Calculated properties

TaCl5 adsorbed on hydroxylated bixbyite In2O3(111), with 3.4 bridging OH per nm² (coverage 0.56 per nm², intact) was studied in rev-vdW-DF2//r2SCAN+rVV10 (remark: not checked against measurements; a bond of the surface opens), where its E_ads (negative for stable adsorption) equals -2.62 eV.

Within HSE06 hybrid DFT, a near-interface V_Si in the ZrO₂/SiO₂/Si(001) gate stack (interface 1: upper (001) face of Si next to SiO₂, distance into Si: 1.7 Å, site coordination: 4 Si) (remark: one site in one model; a nearby site is lower; a lower state of another sort isn't counted; includes a wider rearrangement of the stack; not converged with the cell's size; this method missed its lab check) is found to have an effective correlation energy U (negative for negative-U behavior), charge state -1 of 0.53 eV.

Within rev-vdW-DF2 on r2SCAN+rVV10 geometries, the reaction Si-O + HCl → Si-Cl + H-O of one molecule with one Si-O bond in densified glassy SiO₂ (one bond selected for low E_product, r = 1.65 Å, θ(Si–O–Si) = 123°, nearest neighbors of attacked Si: 4 O, of leaving O: 2 Si) (remark: not checked against measurements; the glass is a bond-switching model) is found to have an energy of the molecular precursor state relative to the gas-phase molecule plus the empty glass of 0.62 eV.

Within optB88-vdW//rev-vdW-DF2, NO adsorbed on the Si-terminated CoSi₂(111) surface pre-covered by 5.4 N nm⁻² (simulation cell of 1.12 nm² in the surface plane) (remark: the same calculation in rev-vdW-DF2 missed its lab check on clean surfaces; the surface itself rearranges; the layer rearranges into a higher form than its reference, and a lower one may exist; the layer has a lower arrangement that the search missed; may include a further rebuilding of the surface; the layer is metastable) is found to have an adsorption energy (negative values indicate binding) of -2.51 eV.

Within r2SCAN molecular dynamics, a recoiling Mo atom in MoS2 (2H polytype, bonded to 6 S, 150-atom cell at 0 K, at r2SCAN+rVV10's lattice, kicked about 3° off [-1010], 38° from pointing at a bonded neighbour, on a line that passes 1.5 Å from the S atom 1.9 Å ahead, one trajectory after a recoil of 42.8 eV) is found to have a potential energy relative to the perfect crystal at 6.14 fs of 4.44 eV, a potential energy relative to the perfect crystal at 10.11 fs of 10.50 eV, a potential energy relative to the perfect crystal at 14.62 fs of 15.00 eV, a potential energy relative to the perfect crystal at 19.99 fs of 16.05 eV, a potential energy relative to the perfect crystal at 31.39 fs of 19.42 eV and a potential energy relative to the perfect crystal at 45.82 fs of 23.11 eV.

Within HISS, Be on C's site next to a vacancy of C in C (Fd-3m) (net spin 1 μB at charge -1 and 2 μB at charge -2) (remark: such values missed their lab check) is found to have a relaxation energy in charge state -1, from the equilibrium geometry of charge state -2 of 0.00 eV, a Huang–Rhys factor for lattice relaxation after the charge-state change -2 → -1, evaluated in charge state -1 of 0.0039, an effective mode energy in charge state -1, one-dimensional -1/-2 configuration coordinate of 60 meV, a relaxation energy in charge state -2, from the equilibrium geometry of charge state -1 of 0.39 eV, a Huang–Rhys factor for lattice relaxation after the charge-state change -1 → -2, evaluated in charge state -2 of 4.9 and an effective mode energy in charge state -2, one-dimensional -1/-2 configuration coordinate of 80 meV.

Al(Me-amd)Cl₂(ads) → AlCl₂(ads) + Me-amd(ads) on Al-terminated NiAl(100) (Me-amd: N,N'-dimethylacetamidinate) was studied in RPBE//rev-vdW-DF2, where its activation energy from the adsorbed reactant equals 0.45 eV and its apparent activation barrier, referenced to the gas-phase reactant equals -1.06 eV.

Within r2SCAN meta-GGA, an O atom (bonded to 3 In; to 4 In without the defect; 3.20 Å from the defect) at an O vacancy with one H 2.3 Å away (charge -1; as H on metal; the missing O was bonded to 1 In and 2 Zn; the metals nearest to the vacant site are Zn at 1.5 Å, Zn at 1.6 Å, In at 1.8 Å, In at 3.0 Å and In at 3.7 Å) in amorphous In-Zn-O with In:Zn = 5:1 (remark: such values missed their lab check; a learned potential made the glass; it may ionize in a larger cell; metals trap two of the electrons, and in HSE06 such forms are almost never as stable as charge +1) is found to have a ¹⁷O quadrupole coupling constant (C_Q) of 4.49 MHz and an asymmetry parameter of the nuclear quadrupole interaction of 0.46.

A Ga atom (neighbours O at 1.81, 1.82 and 1.83 Å; H at 1.74 Å; nearest metal Ga at 2.90 Å; 1.74 Å from the defect) at an O vacancy holding one H (charge +1; as H on metal; the missing O was bonded to 1 In and 2 Ga; nearest metals Ga at 1.9 Å, Ga at 1.9 Å, In at 2.4 Å, In at 3.4 Å and Ga at 3.5 Å) in amorphous In-Ga-O with In:Ga = 1:1 was studied in r2SCAN meta-GGA (remark: such values missed their lab check; a learned potential made the glass), where its ⁷¹Ga C_Q equals 21.1 MHz and its asymmetry parameter of the nuclear quadrupole interaction equals 0.63.

gaseous Mo(OMe)4 (name: tetramethoxomolybdenum) was studied in G0W0@ωB97X-D3(BJ)//ωB97X-D3(BJ) (remark: not checked against measurements; a ground state's spin is unsure), where its binding energy of occupied level 7, counted from the highest, with levels of like energy grouped equals 14.6 eV, its binding energy of occupied level 8, counted from the highest, with levels of like energy grouped equals 15.1 eV, its binding energy of occupied level 9, counted from the highest, with levels of like energy grouped equals 15.2 eV, its binding energy of occupied level 10, counted from the highest, with levels of like energy grouped equals 15.5 eV, its binding energy of occupied level 11, counted from the highest, with levels of like energy grouped equals 15.5 eV and its binding energy of occupied level 12, counted from the highest, with levels of like energy grouped equals 15.8 eV.

Within a mean-field microkinetic model on rev-vdW-DF2 (worse than guessing on published processes), CoAl film growth on CoAl(110) (Al/Co termination) from Co₂(CO)₈–Al(N(CH₃)₂)3–H₂ thermal ALD cycles (doses: 10 Pa for 2 s then 100 Pa for 10 s then 100 Pa for 10 s, with 5 s purges) (remark: this model missed its lab check; growth from the precursor alone may be false; the model has no sink for the precursor's carbon, so any that stays limits growth; by-products leave only because the model's crowding weakens their binding; unlimited, CVD-like growth from an endless supply of gas, off the film's composition, with solid C favoured) is found to have a net number of Al atoms deposited per unit area per cycle at 300 °C of 230 atoms/nm².

Within r2SCAN meta-GGA, Fe on Nb's site in NbAl3 (I4/mmm) is found to have a q_Bader(Fe) of -0.78 e, a Fe magnetic moment of 2.28 Bohr magnetons, a relaxation volume of -5.5 Å^3 and a closest Fe-Al contact of 2.65 Å.

Within r2SCAN-D4/SMD//B3LYP-D4, Si-O bond breaking by HF in the water-solvated Si(CH₃)F₂-OSiH₃ cluster model of a low-permittivity organosilicate (3 added explicit waters, c(etchant) = 1 mol/L, along the associative path) (remark: this method missed its lab check) is found to have a ΔG(separated reactants → product complex) at 25 °C of 30.8 kJ mol⁻¹.

Within DD-PBE0 on HSE06 geometries, N_O–V_Y in bixbyite yttrium sesquioxide (charge -1, spin 1/2, on the Y site with 6 O at a mean 2.28 Å, about C1 symmetry, nucleus: Y with 6 O at 2.22 to 2.37 Å, 3.31 Å from the atom with the most spin) (remark: this charge is never the stable one) is found to have a N↑ − N↓ in the atom's Voronoi cell of 0.003 electrons.

Within r2SCAN meta-GGA, the fcc Cu Σ5(310)[001] symmetric tilt grain boundary with substitutional Ti (1 Ti atom per 0.20 nm² of GB, loaded normal to the GB at 0 K, lateral dimensions fixed, 40-site bicrystal, minimum width 3.6 Å, GB spacing 12 Å, strain relative to the clean bicrystal length, tension positive) (remark: not fully relaxed) is found to have a normal component of stress at 21% extension of 14.2 GPa.

Within rev-vdW-DF2, an ordered monolayer of the amine C8H19N (R-NH2 → RNH2*, R = octyl) on bare Rh(111) surface (remark: not checked against measurements; a small difference, which magnifies errors) is found to have an incremental reaction energy per added molecule (4.02 → 4.60 nm⁻², negative if exothermic) of -0.7 eV and an incremental reaction energy per added molecule (4.60 → 5.36 nm⁻², negative if exothermic) of -1.2 eV.